Simulation summary

formula  symmetry  system  functional  remark  result  experimental value
tetragonal Ba2Sr2Cu2MgScO5TeSeF  No. 129  -  HSE06+D3  -  calculated least direct gap 2.67 eV; calculated band gap with spin-orbit coupling 2.50 eV; energy above competing phases 48 meV/atom  -
orthorhombic Sc2GeO5  No. 63  -  r²SCAN  -  density 4.15 g/cm³; energy above competing phases 74 meV/atom; cohesive energy 6.28 eV/atom  -
La3AlTe6  Cmc21  -  r²SCAN  -  volume 37 Å³/atom  -
rhombohedral Y4Be3O9 (yttrium beryllium oxide)  No. 146  -  HSE06  -  calculated least direct gap 5.82 eV; calculated band gap with spin-orbit coupling 5.79 eV  -
orthorhombic hafnium oxide  No. 61  -  r²SCAN  -  calculated band gap 4.6 eV  HfO2 (monoclinic, P21/c): band gap 5.7 eV
Mn2Ga5  P4/mbm  -  r²SCAN  -  bulk modulus 83 GPa  -
rhombohedral Zr3Hg2N2 (zirconium mercury nitride)  No. 166  (0001)-oriented surface  r²SCAN  -  work function 4.4 eV  -
layered α-lithium aluminate  -  -  HSE06  -  calculated least direct gap 8.56 eV  -
tetragonal La2BeB7 (lanthanum beryllium boride)  No. 100  -  r²SCAN  -  volume 12 Å³/atom  -
monoclinic OsIrSiP3  No. 6  -  r²SCAN  -  formation energy -0.6 eV/atom  -
triclinic K7Mo3O13 (potassium molybdenum oxide)  No. 1  -  r²SCAN+U  -  formation energy -2.1 eV/atom  -
orthorhombic Zr2O(AsO4)2  No. 64  -  r²SCAN0  -  volume 14 Å³/atom  -
YBi3S6  R-3m  -  r²SCAN+rVV10  -  shear modulus 20 GPa; Young's modulus 51 GPa  -
orthorhombic ZnInAsSe3  No. 31  -  r²SCAN+rVV10  -  magnetic moment 0.0 μB/atom  -
tetragonal YWSi (yttrium tungsten silicide)  No. 129  -  r²SCAN  the magnetic order is undecided  largest atomic moment 0.13 μB; magnetisation 0.07 T; size of the spin polarisation at Fermi level 41 %  -
rhombohedral Ca2ScTaO6 (calcium scandium tantalum oxide)  No. 146  (10-10)-oriented surface, against: GaAs  r²SCAN  a learned potential puts a cut that couldn't be used 0.14 J/m² lower  semilocal ionisation energy 6.30 eV; semilocal electron affinity 1.71 eV  -
SmZnAsO  P4/nmm  -  r²SCAN  -  volume 18 Å³/atom  -
Li32Hf16AsN31  P3m1  -  r²SCAN  -  volume 10 Å³/atom  -
orthorhombic MnFe5Si4 (manganese iron silicide)  No. 63  neutral Fe monovacancy  r²SCAN  -  change of the net moment by a vacancy -0.72 μB  -
triclinic Zn8Ga4TaSb3N16  No. 1  -  r²SCAN  -  volume 12 Å³/atom  -
wolframite-type magnesium tungstate  -  -  HSE06  -  calculated band gap 4.9 eV  band gap 4.06 eV (wolframite, direct, optical absorption)
BaScSbS  P4/nmm  -  r²SCAN+rVV10  -  volume 29 Å³/atom  -
orthorhombic TeSeO4  No. 46  -  derived from HSE06, and from the study of self-trapping (r²SCAN, with the carrier's self-interaction removed), with any spin-orbit correction  -  calculated band gap, with any spin-orbit shift, less the depth of the self-trapped hole's level 2.63 eV  -
tetragonal intermetallic Pt2NiAl  No. 139  -  r²SCAN+rVV10  -  density 14.63 g/cm³; energy above competing phases 27 meV/atom; cohesive energy 5.90 eV/atom; states at Fermi level 0.64 per eV per atom  -
Ti6O11  C2/m  -  r²SCAN  -  density 3.50 g/cm³; energy above competing phases 82 meV/atom; cohesive energy 6.70 eV/atom; states at Fermi level 0.26 per eV per atom  Ti6O11 (P-1): cohesive energy 6.5652 eV per atom (0 K)
monoclinic intermetallic Pd6AuAl(31-2) slab  No. 12  -  RPBE  -  adsorption energy of whole H2O in RPBE -0.14 eV  -
tetragonal CdBe3Te4 (cadmium beryllium telluride)  No. 121  -  r²SCAN+rVV10  -  shear modulus 31 GPa; Young's modulus 78 GPa  -
hexagonal Mg47Zn6RuN36 (magnesium zinc ruthenium nitride)  No. 174  -  r²SCAN  -  volume 12 Å³/atom  -
tetragonal intermetallic NbGa2Al(001) slab  No. 139  -  r²SCAN  -  surface energy 1.9 J/m2  -
monoclinic Mg3Se2S(010) slab  No. 9  -  r²SCAN+rVV10  -  surface energy 0.7 J/m2  -
monoclinic BaZn(PO4)F  No. 14  -  HSE06  -  calculated least direct gap 6.14 eV  -
SrSi(BO3)2  R-3  (10-14) surface  r²SCAN+rVV10  -  semilocal ionisation energy 7.30 eV; semilocal electron affinity 0.96 eV  -